Computed values

Q: What does r²SCAN give for Hf3Te4 (C2/m, No. 12)?
A: The net spin moment is 0.0 μ_B/atom.

Task: estimate the HSE06 result for CeCuGeH (P-3m1, No. 164).
Answer: volume 16 Å3/atom